Computed values

Calculations on 1T-HfS<sub>2</sub> (space group P-3m1) with strained cells' levels (r2SCAN, without spin-orbit coupling) yield a deformation potential constant for holes of 2.7 eV.
Calculations on W<sub>3</sub>Se<sub>5</sub>S (space group C2/m) (temperature: 300, bands: hse06, carriers: holes, doping: 19) with strained cells' levels (r2SCAN, without spin-orbit coupling) yield a deformation potential constant for holes of 3.9 eV.
Calculations on Mg<sub>2</sub>TeSe (space group R3m) with strained cells' levels (r2SCAN, without spin-orbit coupling) yield a deformation potential constant for holes of 3.3 eV.
Calculations on Si<sub>3</sub>As<sub>4</sub> (space group P-43m) with strained cells' levels (r2SCAN, without spin-orbit coupling) yield a deformation potential constant for holes of 1.3 eV.
Calculations on ZnCuAgSiTe<sub>4</sub> (space group I-4) with strained cells' levels (r2SCAN, without spin-orbit coupling) yield a deformation potential constant for holes of 2.6 eV.
Calculations on GaZnAgSe<sub>3</sub> (space group Cm) with strained cells' levels (r2SCAN, without spin-orbit coupling) yield a deformation potential constant for holes of 2.4 eV.
With strained cells' levels (r2SCAN, without spin-orbit coupling), we obtain for GeTe2 (space group P21/c) (temperature: 900, bands: hse06, carriers: holes, doping: 19) a deformation potential constant for holes of 2.9 eV.
With strained cells' levels (r2SCAN, without spin-orbit coupling), we obtain for CdP<sub>4</sub> (space group P2<sub>1</sub>/c) a deformation potential constant for holes of 2.6 eV.
Calculations on wurtzite MgTe with strained cells' levels (r2SCAN, without spin-orbit coupling) yield a deformation potential constant for holes of 2.1 eV.
With strained cells' levels (r2SCAN, without spin-orbit coupling), we obtain for chalcopyrite SnBeP<sub>2</sub> a deformation potential constant for holes of 2.3 eV.
Calculations on Zn<sub>2</sub>Si<sub>2</sub>SbAs<sub>3</sub> (space group C2) with strained cells' levels (r2SCAN, without spin-orbit coupling) yield a deformation potential constant for holes of 1.6 eV.
With strained cells' levels (r2SCAN, without spin-orbit coupling), we obtain for In<sub>2</sub>Te<sub>2</sub>S (space group Cc) (temperature: 600, bands: hse06, carriers: holes, doping: 19) a deformation potential constant for holes of 1.9 eV.
Calculations on Sc<sub>2</sub>GeI<sub>2</sub> (space group R-3m) (temperature: 900, bands: hse06, carriers: holes, doping: 19) with strained cells' levels (r2SCAN, without spin-orbit coupling) yield a deformation potential constant for holes of 2.2 eV.
Calculations on CaCd2Se3 (space group Imm2) with strained cells' levels (r2SCAN, without spin-orbit coupling) yield a deformation potential constant for holes of 1.7 eV.
With strained cells' levels (r2SCAN, without spin-orbit coupling), we obtain for Sn<sub>2</sub>Pd<sub>2</sub>NbSc (space group R3m) a deformation potential constant for holes of 2.0 eV.
With strained cells' levels (r2SCAN, without spin-orbit coupling), we obtain for SnZn<sub>2</sub>GeP<sub>4</sub> (space group I-4) a deformation potential constant for holes of 1.9 eV.